Computed values

We ran DFT-LDA on ordered ZnSiPSb0.5As0.5 (C2) and found that its harmonic mean of the directional hole effective masses is 0.214 m_0, its G_Hill is 48.04 GPa, its aggregate Young's modulus Y (VRH) is 120.3 GPa, its maximum phonon frequency at Γ (simulation cell) is 446.1 cm-1, its energy of mixing ΔE_mix (reference states: ZnSiPAs and ZnSiPSb, both in space group I212121) is 3.510 meV/atom and its VRH Poisson's ratio is 0.252.
We ran GGA-PBEsol on Ag2AlGaS3Te (P1) and found that its harmonic mean of the directional hole effective masses is 0.353 m_0, its G_Hill is 18.94 GPa, its aggregate Young's modulus Y (VRH) is 51.50 GPa, its maximum phonon frequency at Γ (simulation cell) is 415.6 cm-1, its energy of mixing ΔE_mix (reference states: Ag2Al2S3Te and Ag2Ga2S3Te, both in space group C2) is 0.762 meV/atom and its VRH Poisson's ratio is 0.359.
We ran r²SCAN on B5N4Sb (I-4) and found that its harmonic mean of the directional hole effective masses is 0.832 m_0.
We ran mBEEF on Ca4PBiO (I4mm) and found that its harmonic mean of the directional hole effective masses is 0.343 m_0.
We ran r²SCAN on Y2Sc2GaN5 (Immm) and found that its harmonic mean of the directional hole effective masses is 0.413 m_0.
We ran vdW-DF-C09 on potassium hexafluoroaurate(V) (R-3) and found that its harmonic mean of the directional hole effective masses is 3.958 m_0, its G_Hill is 15.64 GPa, its aggregate Young's modulus Y (VRH) is 39.49 GPa, its elastic stiffness c11 is 50.27 GPa and its elastic stiffness c12 is 18.15 GPa.
We ran r2SCAN+D3(BJ) on Rb2PdSeS (C2/m) (remark: doubtful) and found that its harmonic mean of the directional hole effective masses is 1.738 m_0.
When GeSi7C8 (F-43m) is calculated with mBJ, the harmonic mean of the directional hole effective masses is 0.503 m_0.
We ran vdW-DF-cx on SrN3I (P21/m) (remark: doubtful) and found that its harmonic mean of the directional hole effective masses is 0.761 m_0.
We ran DFT-LDA on Sc2Si4O11 (P-1) (remark: doubtful) and found that its harmonic mean of the directional hole effective masses is 5.648 m_0.
We ran MGGAC on Sc2InYN4 (P4mm) and found that its harmonic mean of the directional hole effective masses is 0.431 m_0.
We ran r2SCAN+rVV10 on HfPt2S3Se3 (P3m1) and found that its harmonic mean of the directional hole effective masses is 0.356 m_0.
We ran r²SCAN on GaAl2B2N5 (Imm2) and found that its harmonic mean of the directional hole effective masses is 0.939 m_0.
We ran optB88-vdW on Sr2PCl (R-3m) and found that its harmonic mean of the directional hole effective masses is 0.713 m_0.
When AgAl2S3I (Cm) is calculated with r²SCAN (remark: doubtful), the harmonic mean of the directional hole effective masses is 1.030 m_0.
When CsRbIn2I4 (C2) is calculated with TASK, the harmonic mean of the directional hole effective masses is 0.745 m_0.
When ordered Sc0.5In0.5N (R-3m) is calculated with mBJ, the harmonic mean of the directional hole effective masses is 0.486 m_0.
We ran HLE17 on ordered AuIn0.5Ga0.5S2 (I-4) and found that its harmonic mean of the directional hole effective masses is 0.325 m_0.
When Ba3In2As4 (C2/m) is calculated with r²SCAN, the harmonic mean of the directional hole effective masses is 0.506 m_0.
When K2CaCdBi2 (P-4m2) is calculated with SCAN+rVV10 (remark: doubtful), the harmonic mean of the directional hole effective masses is 0.146 m_0.
We ran DFT-LDA on Rb2MgICl3 (Immm) and found that its harmonic mean of the directional hole effective masses is 1.148 m_0.
When distrontium silicate (I4/mmm) is calculated with PBEsol+D3, the harmonic mean of the directional hole effective masses is 1.087 m_0, the G_Hill is 93.32 GPa, the aggregate Young's modulus Y (VRH) is 232.3 GPa, the elastic stiffness c11 is 256.6 GPa and the elastic stiffness c12 is 98.32 GPa.
We ran GGA-PBEsol on RbMgRhH6 (F-43m) (remark: doubtful) and found that its harmonic mean of the directional hole effective masses is 2.950 m_0.
We ran optPBE-vdW on BaGeF6 (R-3) and found that its harmonic mean of the directional hole effective masses is 4.396 m_0, its G_Hill is 9.24 GPa, its aggregate Young's modulus Y (VRH) is 24.61 GPa, its elastic stiffness c11 is 44.38 GPa and its elastic stiffness c12 is 16.24 GPa.